Q: What does RPBE at r2SCAN's lattice give for the V_{O}–Si_{Y} pair in cubic Y2O3 (defect charge +1, C1 point symmetry)?
A: The average Si–O bond length over 3 bonds to the defect Si is 1.757 angstrom.